Calculated properties

## Sc2Cu2Si3 in Cmcm, (041) surface
r2SCAN results
work function: 3.54 eV

## Ti2Zn5Ge in Pbam, (041) surface
r2SCAN results
work function: 4.36 eV

## LiNi3Ga4 in R-3m, (01-18) surface, spin-restricted
r2SCAN results
work function: 4.05 eV

## Lu3Fe7Co2 in R-3m, (01-18) surface
r2SCAN results
work function: 3.78 eV

## SrCu4Sn2 in I4/mcm, (110) surface
PBEsol results
work function: 2.67 eV

## Ti5Si3B in P63/mcm, (11-22) surface
r2SCAN results
work function: 3.88 eV

## WReB in Fmmm, (021) surface
r2SCAN results
work function: 4.69 eV

## In3GeO6 in Cmc21, (130) surface
r2SCAN results
work function: 5.51 eV

## Ca3AuN in Pnma, (001) surface
r2SCAN results
work function: 2.68 eV

## CdC6H6O6N2·5H2O in C2/c, (001) surface
r²SCAN+rVV10 results
work function: 5.11 eV

## Mn2Ga3 in Cmmm, (150) surface
r2SCAN results
work function: 4.41 eV

## Ti2Si in I4/mcm, (101) surface
LDA results
work function: 3.88 eV

## MoNiP in Pnma, (110) surface, spin-restricted
r2SCAN results
work function: 4.67 eV

## NiRu5Al6 in Immm, (123) surface, spin-restricted
r2SCAN results
work function: 4.77 eV

## AgAl8 in I4/mmm, (411) surface
r2SCAN results
work function: 4.21 eV

## PdSnSe in P213, (201) surface
r²SCAN+rVV10 results
work function: 4.54 eV

## Ca2Pt7AlP3 in I-4m2, (116) surface
r2SCAN results
work function: 4.45 eV

## RhAuBe2 in Fm-3m, (100) surface
r2SCAN results
work function: 4.51 eV

## CaPt3Si2 in C2/m, (201) surface
r2SCAN results
work function: 3.63 eV

## Ca4RuN4 in P-1, (01-1) surface
r2SCAN results
work function: 2.69 eV

## MoRu3 in P63/mmc, (0001) surface
r2SCAN results
work function: 4.61 eV

## Sc3As2Se in Immm, (105) surface
r2SCAN results
work function: 3.43 eV

## CuNiSe2 in P-1, (10-1) surface, spin-restricted
RPBE results
work function: 5.17 eV

## TiCoGe in P-62m, (10-11) surface
r2SCAN results
work function: 3.87 eV

## B2 ScAl in Pm-3m, (110) surface
r²SCAN+rVV10 results
work function: 3.80 eV

## SrNiAl4 in Pmma, (001) surface, spin-restricted
r2SCAN results
work function: 2.71 eV

## LaRh3Ga2 in P6/mmm, (11-21) surface
r2SCAN results
work function: 4.08 eV

## PrPd3Zn2 in P6/mmm, (21-31) surface
r2SCAN results
work function: 3.93 eV

## Ni5Cu7 in Cmmm, (201) surface
r2SCAN results
work function: 4.91 eV

## IrAl5 in I4/mcm, (001) surface
r2SCAN results
work function: 4.36 eV

## Th5Rh2 in C2/c, (100) surface
r2SCAN results
work function: 2.66 eV

## HfTc2Sb in Fm-3m, (110) surface
r²SCAN+rVV10 results
work function: 4.22 eV